Computed values

Compound & Symmetry & Method & Result \\
\hline
orthorhombic BaNi$_{2}$In$_{3}$ & Cmcm & r²SCAN & average Bader volume of Ba 28.1 Å^3; average Bader volume of Ni 16.7 Å^3; average Bader volume of In 23.5 Å^3 \\
CaHg3Cl8 & Cm & r²SCAN+rVV10 & Hg 5d orbital occupancy per atom 10; centre of gravity of the occupied Hg 5d states with respect to the top of the valence band -5.31 eV; Cl 3p orbital occupancy per atom 5.6; centre of gravity of the occupied Cl 3p states with respect to the top of the valence band -1.69 eV \\
monoclinic BiSbCl & C2/m & r²SCAN+rVV10 & in-plane m$_{e}$* 0.21 m0; density of states effective mass for electrons 0.41 m0; conduction band effective density of states N$_{c}$ at room temperature 6.6e+18 cm⁻³; splitting between the lowest and second-lowest conduction bands 0.75 eV; hole effective mass m$_{h}$* 0.28 m0; hole eff. mass (in-plane) 0.21 m0 \\
MgHfPtGa & F-43m & r²SCAN & elastic modulus c$_{11}$ 153 GPa; elastic modulus c$_{12}$ 122 GPa; elastic modulus c$_{44}$ 64.8 GPa \\